Computed values

| Compound | Symmetry | Case | Theory | Remark | Result |
|---|---|---|---|---|---|
| Fe₁₃Co₃ | P4/mmm, tetragonal | - | PET-OMat-S (machine-learned potential) | - | shear modulus (VRH average) 88.38 GPa; modulus of elasticity (Hill average) 222.9 GPa; elastic tensor component C11 242.8 GPa; elastic tensor component C12 113.9 GPa; elastic tensor component C13 112.6 GPa; elastic tensor component C33 237.0 GPa |
| InAlAsSb | R3m, rhombohedral | Te at the Sb position (Te_Sb) (next to 1 Al and 3 In), 1 in 8 | r2SCAN-L | doubtful: it includes the strain energy of another functional's geometry | ΔE_sub 0.06 eV |
| Ti₂Pt₂S₃Se₅ | Pm, monoclinic | As at the S position (As_S) (site 3 of 3), 1 in 6 | HSE06+D3(BJ) | - | density of electronic states g(E) within roughly 0.4 eV on either side of the Fermi level 0.191 states/eV per atom |
| Pd₂AgGa | - | film, in (110) orientation,, about 8 Å thick | DFT (PBEsol) | - | vacuum work function 4.71 eV |
| VSn₂O₆ | C2/m, monoclinic | - | MACE-MPA-0 (machine-learned potential) | - | bulk modulus B_0 130 GPa |
| Cd₇HgS₇Se | Cm, monoclinic | neutral Cd vacancy (V_Cd) (site 2 of 5), 32-atom cell, from the pure elements | r2SCAN+D3(BJ)-ATM | doubtful: the cell isn't fully relaxed | E_f 4.47 eV |
| KLiZnTe₂ | I4̄m2, tetragonal | neutral K vacancy (V_K), 25-atom cell, from the pure elements | hybrid DFT (HSE06) | doubtful: it includes the strain energy of another functional's geometry | E_f 3.11 eV |
| Y₆CuSe₃S₂ | C2/m, monoclinic | - | HISS | - | density of electronic states g(E) within roughly 0.4 eV on either side of the Fermi level 0.291 states/eV per atom |
| FeF₂ (iron(II) fluoride) | Pbcn, orthorhombic | (001) slab, 9.8 Å film | DFT (PBEsol) | not the ground state | net spin moment 1.33 μB per atom |
| BaLaNiBiO₆ | Cm, monoclinic | Ge at the Bi position (Ge_Bi), 1 in 4 | r2SCAN+rVV10 | - | total spin moment per cell 7 μB; largest atomic spin magnetic moment 1.552 μB |
| CoVS₃ (100) | P2₁/m, monoclinic | 5.8 Å film | DFT (PBEsol) | - | E_surf 0.93 J m-2 |
| Au₂Zn₂In | I4/mmm, tetragonal | Sn at the In position (Sn_In), 1 in 5 | WC | doubtful: it includes the strain energy of another functional's geometry | ΔE_sub 0.03 eV |
| Al₄N₃P | P3m1, trigonal | - | DFT (r2SCAN) | - | cell parameter a 3.269 angstrom; unit-cell edge length c 10.76 angstrom |
| YZnRhGe₂ (100) | I4̄m2, tetragonal | 8.0 Å film | AM05 | - | density of electronic states g(E) within roughly 0.2 eV on either side of the Fermi level 0.465 states/eV per atom |
| Nb₂W₂S₅Se₃ | P1, triclinic | Br at the Se position (Br_Se) (site 1 of 3), 1 in 6 | r2SCAN+rVV10 | - | ΔE_sub 0.65 eV |
| Mg₃Y₃IrCuZn | P3, trigonal | neutral Ir on the Mg site (Ir_Mg), 27-atom cell, from the pure elements | DFT (PBEsol) | - | E_f -0.24 eV |